First-principles data

Within r2SCAN+U+V (U and V by linear response), LiCr₂F₆ in #1 (element: Cr) is found to have a r2SCAN+U+V band gap of 3.90 eV.
Within r2SCAN+U+V (U and V by linear response), Fe₂CrO₃F₃ in #148 (element: Fe) is found to have a r2SCAN+U+V band gap of 3.95 eV.
Within r2SCAN+U+V (U and V by linear response), CoWCl₅ in #12 (element: W) is found to have a r2SCAN+U+V band gap of 3.27 eV.
RbLiMn2P2 in P4/nmm (element: Mn) was studied in r2SCAN+U+V (U and V by linear response), where its r2SCAN+U+V band gap equals 1.86 eV.
Within r2SCAN+U+V (U and V by linear response), K₂NiPdF₆ in #123 (element: Pd) is found to have a r2SCAN+U+V band gap of 4.78 eV.
VF3 in R-3c (element: V) was studied in r2SCAN+U+V (U and V by linear response), where its r2SCAN+U+V band gap equals 4.33 eV.
Li₄MnFe₃O₈ in #12 was studied in r2SCAN+U+V (U and V by linear response), where its r2SCAN+U+V band gap equals 2.33 eV.
PdCrF₆ in #2 (element: Cr) was studied in r2SCAN+U+V (U and V by linear response), where its r2SCAN+U+V band gap equals 2.61 eV.